Calculated properties

r2SCAN+rVV10 gives the reaction Si-H* + HfCl4 → Si-HfCl3* + HCl on 4H-SiC(0001), with one H on each top Si atom (0.98 nm² cell) (remark: not checked against measurements; on the hexagonally stacked one of this polytype's two terraces) an energy of the adsorbed products relative to the separated reactants of 2.02 eV, a ΔEr for non-interacting reactants going to non-interacting products of 2.22 eV and an energy of desorption of the volatile product of 0.20 eV.
optB88-vdW//rev-vdW-DF2 predicts that the reaction AlI3* → AlI2* + I* on Cu(111) (remark: this method puts whole depositions too far uphill) has a reaction energy with each species adsorbed separately of 0.04 eV.
RPBE//rev-vdW-DF2 predicts that the surface reaction BH₂OH_ads → BHOH_ads + H_ads on single-crystal Ru(0001) (remark: not checked against measurements; a bond is so stretched that an adsorbate may be little more than its pieces) has a reaction energy with each species adsorbed separately of -0.32 eV.
rev-vdW-DF2//r2SCAN+rVV10 predicts that the etch step (*F)2(*O)2(*OH)GaF → the surface without it + GaF3(g) (GaF3 leaving; once the site has reacted with 3 HF) on adsorbate-free amorphous InGaZnO₄ (1.16 nm² slab cell) (remark: not checked against measurements; one patch of a glass that a learned potential made; other bonds change too) has an energy of reaction with the products at infinite separation of 2.57 eV.
optB88-vdW//r2SCAN+rVV10 predicts that the reaction [C2H3O2]* + Mo(C6H6)2 → [C2H3O2]Mo(C6H6)* + C6H6 at a full inhibitor layer of acetic acid (bound by AcOH → C2H3O2* + ½ H2; 7.4 per nm²), less one molecule per cell, on W(110) (clean surface) (in-plane cell area 1.48 nm²) (remark: not checked against measurements; a structure isn't fully relaxed) has a ΔEr for non-interacting reactants going to non-interacting products of 2.07 eV.
optB88-vdW//rev-vdW-DF2 predicts that the reaction Ni(CH3CH(CH3)NC(CH3)NC(CH3)CH3)* → Ni* + CH3CH(CH3)NC(CH3)NC(CH3)CH3* on Ni-terminated δ-Ni2Si(100) (axes b < a < c) (remark: this method puts whole depositions too far uphill) has a reaction energy with each species adsorbed separately of 0.09 eV.
HSE06-D3(BJ)//r2SCAN+rVV10 gives the reaction [C5H7O2]* + HfCl4 → Cl* + [C5H7O2]HfCl3* at a full inhibitor layer of acetylacetone (enol) (bound by Hacac + OH* → C5H7O2* + H2O; 3.6 per nm²) on amorphous Al2O3 with 7.2 OH per nm² (1.11 nm² cell) (remark: not checked against measurements; a product has no bond to the surface, and might desorb; one patch of a glass that a learned potential made; the slab has a lower form) an energy of the adsorbed products relative to the separated reactants of -2.10 eV.
r2SCAN+rVV10//rev-vdW-DF2 gives cyclo[C(CCH)CCHCHCH]* → cyclo[C(CCH)CCCHCH]* + H* on Ir(211) (remark: not checked against measurements) a reaction energy with each species adsorbed separately of 0.63 eV.
RPBE//rev-vdW-DF2 predicts that Al(CH₃)₂ClI(a) → Al(CH₃)₂I(a) + Cl(a) on the Al-terminated (001) face of θ-CuAl₂ (remark: this method puts whole depositions too far uphill) has a reaction energy with each species adsorbed separately of 0.03 eV.
r2SCAN+rVV10//rev-vdW-DF2 gives CH₃OH* dissociation to CH₃O* + H* on the (110) face of the γ phase of TiAl, Al-terminated (remark: not checked against measurements; the slab's lower magnetic state isn't used) a reaction energy with each species adsorbed separately of -1.26 eV.
optB88-vdW//rev-vdW-DF2 gives the reaction CH3N(CH3)CH2CHN(CH3)CH3* → CH3N(CH3)CH2CN(CH3)CH3* + H* on Al/Ni-terminated NiAl(110) (remark: not checked against measurements) a reaction energy with each species adsorbed separately of 0.28 eV.
rev-vdW-DF2 gives the surface reaction CpAl(CH₃CH(CH₂)CH₃)2(ads) → CpAl(CH₃CH(CH₂)CH₃)(ads) + CH₃CH(CH₂)CH₃(ads) on Al/Rh-terminated RhAl(110) (remark: this method puts whole depositions too far uphill) a reaction energy with each species adsorbed separately of -0.27 eV.